Computed values

As1 Nb1 Rh1 in No. 62 was studied in r2SCAN meta-GGA, where its centroid of the occupied rhodium d states equals -3.45 eV. Within r2SCAN meta-GGA, Ga1 Rh2 Ti1 in No. 225 is found to have a centroid of the occupied rhodium d states of -3.56 eV.